* TaIrSi (Pnma), Ag substituting for Ir, 25% Ag: PBEsol density of states within about 0.4 eV of the Fermi level 0.452 states/eV per atom
* UAsSb (P4/nmm, no. 129), Sc substituting for U, on 1 of 8 sublattice sites: PBEsol+SOC density of states within about 0.4 eV of the Fermi level 1.348 states/eV per atom, net spin moment of the cell 1.808 μB, largest spin moment on one atom 1.325 μB, largest orbital moment on one atom, in size 2.117 μB
* Mn7CrCo4Ge4 (P-43m, no. 215): LDA (VWN) (remark: doubtful) density of states within about 0.4 eV of the Fermi level 0.752 states/eV per atom, spin polarisation near the Fermi level 48.69 %, largest spin moment on one atom 2.493 μB
* NbW3Si8 (P4/mmm, no. 123), Sb substituting for Si (site 4 of 4), on 1 of 32 sublattice sites: PBEsol density of states within about 0.4 eV of the Fermi level 0.200 states/eV per atom
* Y2Zr2N3 (C2/m): rev-vdW-DF2+U+SOC density of states within about 0.4 eV of the Fermi level 0.389 states/eV per atom
* Ta2TiSi3C6 (P3m1, no. 156), neutral antisite Si on the Ta sublattice (site 2 of 2), supercell of 36 atoms: SG4 density of states within about 0.4 eV of the Fermi level 0.249 states/eV per atom
* Ti3InN2 (P63/mmc, no. 194), neutral antisite In on the Ti sublattice (6-fold site), supercell of 48 atoms: LDA density of states within about 0.4 eV of the Fermi level 0.544 states/eV per atom
* Mg2Pd (I41/amd, no. 141), neutral Mg vacancy defect (14-fold site), supercell of 48 atoms: optB88-vdW density of states within about 0.4 eV of the Fermi level 0.369 states/eV per atom
* LaMo2Si2C (P4/mmm, no. 123), N substituting for C, N doping level: 25%: OFR2 density of states within about 0.4 eV of the Fermi level 0.518 states/eV per atom
* CoSi4 (I4/mmm, no. 139), Zn substituting for Co, on 1 of 5 sublattice sites: HSE06 density of states within about 0.4 eV of the Fermi level 0.281 states/eV per atom
* purple plague (AuAl2) (Fm-3m, no. 225), Pb substituting for Al, on 1 of 16 sublattice sites: LDA density of states within about 0.4 eV of the Fermi level 0.283 states/eV per atom
* TaPd7 (C2/m, no. 12): r2SCAN density of states within about 0.4 eV of the Fermi level 0.531 states/eV per atom
* Sc2CoNiGa10 (P4/mmm), neutral C interstitial, 28-atom cell: r2SCAN density of states within about 0.4 eV of the Fermi level 0.312 states/eV per atom
* CaIr2RhAl4 (R-3m, no. 166), Ru substituting for Ir, Ru doping level: 12.5%: SOGGA11 density of states within about 0.4 eV of the Fermi level 0.235 states/eV per atom
* TaSe2 (tantalum diselenide) (P-6m2, no. 187), C substituting for Se (site 1 of 4), on 1 of 32 sublattice sites: BEEF-vdW (remark: doubtful: the cells may differ in a second way, such as a distortion that only some of them made, so their differences needn't come from the stated change) density of states within about 0.4 eV of the Fermi level 0.581 states/eV per atom
* TiTa2Mo (Immm), Sn substituting for Ta, 1 in 18: r2SCAN (remark: doubtful: the average over energy may be far from the value at the Fermi level itself, and can even change the other way) density of states within about 0.4 eV of the Fermi level 1.018 states/eV per atom